DFT results

Within DFT-HSE06, Nb on Hf's site next to a vacancy of O in monoclinic HfO2 (P21/c) is found to have a binding energy for (Nb_{Hf}–V_{O})⁺³ formed from Nb_{Hf}⁺¹ + V_{O}⁺² (energy cost of separating the pair) of -0.35 eV, a binding energy for (Nb_{Hf}–V_{O})⁺² formed from Nb_{Hf}⁺¹ + V_{O}⁺¹ (energy cost of separating the pair) of 0.23 eV, a binding energy for (Nb_{Hf}–V_{O})⁺¹ formed from Nb_{Hf}⁰ + V_{O}⁺¹ (energy cost of separating the pair) of 0.47 eV, a binding energy for (Nb_{Hf}–V_{O})⁰ formed from Nb_{Hf}⁰ + V_{O}⁰ (energy cost of separating the pair) of 0.62 eV, a binding energy for (Nb_{Hf}–V_{O})⁻¹ formed from Nb_{Hf}⁻¹ + V_{O}⁰ (energy cost of separating the pair) of 0.53 eV and a binding energy for (Nb_{Hf}–V_{O})⁻² formed from Nb_{Hf}⁻¹ + V_{O}⁻¹ (energy cost of separating the pair) of 0.47 eV. Within DFT-r2SCAN, La_{Zr}-Ti_{Zr} in monoclinic ZrO2 is found to have a binding energy for (La_{Zr}–Ti_{Zr})⁰ formed from La_{Zr}⁰ + Ti_{Zr}⁰ (energy cost of separating the pair) of 0.59 eV, a binding energy for (La_{Zr}–Ti_{Zr})⁻¹ formed from La_{Zr}⁻¹ + Ti_{Zr}⁰ (energy cost of separating the pair) of 0.34 eV and a binding energy for (La_{Zr}–Ti_{Zr})⁻² formed from La_{Zr}⁻¹ + Ti_{Zr}⁻¹ (energy cost of separating the pair) of 0.01 eV. Within DFT-r2SCAN, Mg on Hf's site next to Y on Hf's site in HfZrO4 (Pc) (an ordered alloy) (remark: Mg_Hf–Y_Hf can rearrange into a lower defect; the host may rearrange around Mg_Hf(0)) is found to have a binding energy for (Mg_{Hf}–Y_{Hf})⁻¹ formed from Mg_{Hf}⁰ + Y_{Hf}⁻¹ (energy cost of separating the pair) of 0.90 eV. F_{O}-Mg_{Si} in α-quartz SiO2 (No. 154) was studied in PBE0, where its binding energy for (F_{O}–Mg_{Si})⁰ formed from F_{O}⁺¹ + Mg_{Si}⁻¹ (energy cost of separating the pair) equals 3.06 eV and its binding energy for (F_{O}–Mg_{Si})⁻¹ formed from F_{O}⁺¹ + Mg_{Si}⁻² (energy cost of separating the pair) equals 4.14 eV.